crystal; space group; system; theory; remark; result
Ga-Zn-O in the amorphous phase (Ga:Zn at. ratio 2:1); -; "O atom (of a hydroxyl; neighbours Ga at 1.91 Å (which has 5 O), Zn at 1.93 Å (4 O); H at 0.984 Å; 0.98 Å from the defect) at interstitial H (charge +1; as a hydroxyl; nearest metals Ga at 2.4 Å, Ga at 2.5 Å, Zn at 2.5 Å, Ga at 2.6 Å and Ga at 3.4 Å)"; LAK ΔSCF on r2SCAN geometries; "a learned potential made the glass; includes a lasting rearrangement of the glass; without the cell's charged background, about 0.2 eV higher per unit of positive charge"; XPS chemical shift ΔEb of the O 1s level relative to its mean in the defect-free film 0.58 eV
monoclinic HfO₂(001) film with Ti₃AlC(001) top and bottom electrodes; -; "O atom (bonded to 1 Al at 2.01 Å, 1 Ti at 2.03 Å and 2 Hf at 2.09 to 2.12 Å; 2.4 Å from the defect's centre; 1.5 Å into the monoclinic HfO2(001) from the electrode's outer plane) at interstitial H (1.8 Å into the monoclinic HfO2(001) from the electrode's outer plane) in a stack"; r2SCAN ΔSCF; "atoms' shifts narrowly missed their lab check; one small model of the interface; the stack's own moments are left out"; O 1s chemical shift relative to the same atom in the absence of the defect 0.31 eV
La₂O₃(0001) (hexagonal, hydroxylated, 10.0 OH/nm²); -; "O atom (in C8H20N2OTa; bonded to H and Ta; accepting an H bond from O) of the adsorbed product of the step O-Ta(NtBu)(NEt2)2* + H2O → O-Ta(NtBu)(NEt2)(OH)* + HNEt2 (earlier: Ta(NtBu)(NEt2)3 binds at O-H and loses NEt2 as HNEt2), coverage 0.83 per nm²"; r2SCAN ΔSCF on r2SCAN+rVV10 geometries; "its lab check passed, but had no case like this; one of several forms of this termination; the surface is metastable, as it has a lower form; the substrate's O line converged slowly; the product may have lower forms; a little less sure, as it converged slowly"; "O 1s binding energy shift relative to the substrate peak 3.28 eV; final-state contribution to the O 1s core-level shift relative to the substrate peak 1.51 eV"
amorphous 3:2:1 indium-gallium-zinc oxide; -; O atom (of those within 4 Å) whose 1s level changes most at an O vacancy (charge 0); HSE06 ΔSCF on r2SCAN geometries; "not checked against measurements; a learned potential made the glass; some sites may ionize in a larger cell; some sites aren't minima in HSE06; some sites include a lasting rearrangement of the glass"; average O 1s binding energy shift of the 7 O atoms coordinated by 1 In, 1 Ga and 1 Zn, with respect to the O average in the defect-free film -0.15 eV
SiO2 on 4H-SiC(1-100); -; "O atom (bonded to 1 C at 1.45 Å and 1 Si at 1.63 Å with an angle of 118°; 2.6 Å from the defect's centre; 1.0 Å into the amorphous SiO2 from the interface) at a Si dangling bond (backed by three C) (charge -1; 0.2 Å into the 4H-SiC from the interface) in a stack"; HSE06 ΔSCF; "atoms' shifts narrowly missed their lab check; one small model of the interface"; O 1s chemical shift relative to the same atom in the absence of the defect -1.17 eV
In-Zn-O in the amorphous phase (In:Zn at. ratio 1:5); -; "O atom (of a hydroxyl; neighbours Zn at 2.03 Å (which has 4 O), In at 2.24 Å (6 O), In at 2.26 Å (5 O); H at 1.011 Å; 1.01 Å from the defect) at interstitial H (charge +1; as a hydroxyl; nearest metals Zn at 2.3 Å, Zn at 2.4 Å, In at 2.5 Å, In at 2.7 Å and Zn at 2.9 Å)"; HSE06 ΔSCF on r2SCAN geometries; "a learned potential made the glass; without the cell's charged background, about 0.2 eV higher per unit of positive charge"; XPS chemical shift ΔEb of the O 1s level relative to its mean in the defect-free film 1.18 eV
amorphous SiO2 with 2.1 OSiMe3 and 2.1 OH per nm²; -; O atom (bonded to C and Si of the surface) of reacted atomic O (turned into CH3O (with CH3 from the slab, on Si)), coverage 0.69 per nm²; HSE06 ΔSCF on r2SCAN+rVV10 geometries; "not checked against measurements; one small patch, and a learned potential made the glass; the surface is metastable, as it has a lower form; other products may be lower"; O 1s core-level shift with respect to O bound to 2 H atoms in gaseous H₂O -2.97 eV
a-Al₂O₃ on a-InGaZnO₄; -; "O atom (bonded to 1 Ga at 1.83 Å, 1 Al at 1.84 Å and 1 Cu at 1.91 Å; bonded to the added Cu; 0.7 Å into the amorphous InGaZnO4 from the interface) at Cu on Ga's site with added H (charge 0; spin moment 1 μB; 1.5 Å into the amorphous InGaZnO4 from the interface) in a stack"; r2SCAN ΔSCF on HSE06 geometries; "atoms' shifts narrowly missed their lab check; one small model of the interface; the mean of any spin-split line; includes a wider rearrangement of the stack"; O 1s chemical shift relative to the same atom in the absence of the defect 0.45 eV
a-Al₂O₃ on a-SiO₂; -; "O atom (bonded to 3 Al at 1.75 to 1.82 Å; 3.5 Å from the defect's centre; 3.4 Å into the amorphous Al2O3 from the interface) at an O vacancy with added 2 H (charge +2; 0.4 Å into the amorphous Al2O3 from the interface) in a stack"; r2SCAN ΔSCF on HSE06 geometries; "atoms' shifts narrowly missed their lab check; one small model of the interface; includes a wider rearrangement of the stack"; O 1s core-level shift with respect to the mean binding energy in the interior of a-Al₂O₃ without the defect 1.91 eV
a-HfO₂ on a-InGaZn₄O₇; -; "O atom (bonded to 1 Ga at 1.95 Å, 1 Zn at 2.09 Å and 2 Hf at 2.24 to 2.27 Å; 2.8 Å from the defect's centre; 0.3 Å into the amorphous HfO2 from the interface) at a Zn vacancy with added H (charge +2; spin moment 1 μB; 2.5 Å into the amorphous InGaZn4O7 from the interface) in a stack"; HSE06 ΔSCF; "atoms' shifts narrowly missed their lab check; one small model of the interface; the mean of any spin-split line; includes a wider rearrangement of the stack; atoms move off their sites; the passivant doesn't stay bonded at the defect"; O 1s core-level shift with respect to the mean binding energy in the interior of a-HfO₂ without the defect 0.60 eV
In-Ga-O in the amorphous phase (In:Ga at. ratio 2:1); -; "O atom (neighbours Ga at 1.83 Å (which has 4 O), In at 2.10 Å (6 O), In at 2.40 Å (5 O); 2.37 Å from the defect) at interstitial H (charge -1; as H on metal; nearest metals In at 1.9 Å, In at 2.0 Å, In at 2.3 Å, Ga at 3.2 Å and In at 3.3 Å)"; r2SCAN ΔSCF; "not checked against measurements; a learned potential made the glass; usually not the lowest form at this charge; without the cell's charged background, about 0.2 eV higher per unit of positive charge"; XPS chemical shift ΔEb of the O 1s level relative to its mean in the defect-free film -0.73 eV
atomistic model 3 of SiO₂ on the (001) surface of silicon; -; "O atom (bonded to 2 Si at 1.61 to 1.62 Å with an angle of 155°; 4.2 Å from the defect's centre; 0.3 Å into the amorphous SiO2 from the interface) at a Si vacancy with added 4 H (charge 0; 3.4 Å into the Si from the interface) in a stack"; r2SCAN ΔSCF on HSE06 geometries; "atoms' shifts narrowly missed their lab check; one small model of the interface"; O 1s core-level shift with respect to the mean binding energy in the interior of a-SiO₂ without the defect -0.96 eV
amorphous 10:1:1 indium-gallium-zinc oxide; -; O atom (of those within 4 Å) whose 1s level changes most at an O vacancy (charge +2); HSE06 ΔSCF on r2SCAN geometries; "not checked against measurements; a learned potential made the glass; without the cell's charged background, about 0.2 eV higher per unit of positive charge; some sites aren't minima in HSE06; some sites include a lasting rearrangement of the glass"; average O 1s chemical shift for oxygen bonded to 4 In (10 sites, relative to the mean oxygen binding energy in the defect-free film) 0.30 eV
non-crystalline HfO₂ on top of a single MoS₂ monolayer; -; "O atom (bonded to 3 Hf at 1.97 to 2.07 Å; 2.5 Å from the defect's centre; 6.5 Å into the amorphous HfO2 from the other interface) at an O vacancy (charge 0; 5.1 Å into the amorphous HfO2 from the interface) in a stack"; HSE06 ΔSCF on HSE06+D3(BJ) geometries; "atoms' shifts narrowly missed their lab check; one small model of the interface"; O 1s chemical shift relative to the same atom in the absence of the defect 0.04 eV
m-HfO₂; -; Zr-Sn pair (ZrHf–SnHf), charge -2, atom: O with 1 Zr at 1.98 Å, 1 Hf at 2.08 Å and 1 Sn at 2.17 Å, 2.0 Å from the defect; HSE06 ΔSCF on r2SCAN geometries; such values missed their lab check; "O 1s core-level shift relative to the same site in the perfect crystal -0.88 eV; O 1s binding energy minus its site-averaged value in the defect-free lattice -1.14 eV"
rhombohedral AlLaO₃; R3̄c, No. 167; Hf substitutional on Al (HfAl), charge +1, atom: O with 1 Al at 1.85 Å, 1 Hf at 2.02 Å and 4 La at 2.53 to 3.01 Å, 2.0 Å from the defect; r2SCAN ΔSCF; such values missed their lab check; "binding-energy shift of the O 1s photoemission peak from its position in the defect-free material 0.42 eV; O 1s initial-state CLS vs. defect-free bulk 0.52 eV; final-state term of the O 1s CLS (referenced to the defect-free bulk) -0.10 eV"